Co3Ni3Cu (P63/m) by EAM (force field) => mean atomic volume 11.2 Å^3/atom
monoclinic La4B2O4N (Cm, no. 8) by SevenNet-l3i5 (machine-learned potential) => G_Hill 46.04 GPa, E_VRH 121.8 GPa, highest Γ-point phonon frequency of the simulation cell 1185 cm⁻¹, mixing energy relative to La4B2N5 and La4B2O5 in the C2/m structure -34.09 meV per atom, Poisson's ratio (Voigt–Reuss–Hill average) 0.322, speed of sound (longitudinal, polycrystalline) 5.085 km/s